Q: What does DFT (PBEsol) give for Mg2GeO4 (magnesium orthogermanate) in Imma, orthorhombic (remark: doubtful)?
A: The hole eff. mass (directional harmonic avg.) is 3.120 m_e.

Task: estimate the optB88-vdW result for BaReF6 in R-3, rhombohedral.
Answer: largest atomic spin magnetic moment 2.489 Bohr magnetons

Task: estimate the r²SCAN+rVV10 result for Pd2Si3 in P63/mmc, hexagonal (+1.2% axial strain in the [0001] direction).
Answer: cell volume per atom 15.7 A^3/atom

Task: estimate the DFT (PBEsol) result for Ti2InN in R-3m, rhombohedral.
Answer: room-temperature resistivity 48.9 μΩ cm

Q: What does DFT (r2SCAN) give for NbCo3Al2 in P4/mmm, tetragonal (pressurized to 10 GPa)?
A: The relative volume change is -4.300 %.

Q: What does DFT (PBEsol) give for BaSr2Bi2 in P-3m1, trigonal (lattice parameters set to BaSr2Sb2 values) (remark: doubtful)?
A: The static dielectric constant ε0 is 18.3.

Task: estimate the TM result for Bi2Te3-type indium(III) telluride in R-3m, rhombohedral (+1.5% axial strain in the [11-20] direction).
Answer: density of states within about 0.2 eV of the Fermi energy 0.260 states/eV per atom

Task: estimate the DFT (r2SCAN) result for RbCsMgBr3Cl in Imm2, orthorhombic.
Answer: calculated E_gap 4.77 eV

Task: estimate the r²SCAN+D3(BJ) result for Li2RhO2F in P-3m1, trigonal (remark: doubtful).
Answer: hole eff. mass (directional harmonic avg.) 5.189 m_e

Task: estimate the LC-ωPBE result for Cs2NaLiMn2Te4 in C222 (remark: not the ground state).
Answer: calculated E_gap 6.71 eV

Task: estimate the r²SCAN+D3(BJ) result for CaHgAsCl in R-3m, rhombohedral.
Answer: lowest zone-center optical phonon frequency (negative if imaginary) 26.74 cm-1

Q: What does DFT (PBEsol) give for SnGe9 in Cm, monoclinic?
A: The lowest zone-center optical phonon frequency (negative if imaginary) is 52.44 cm-1.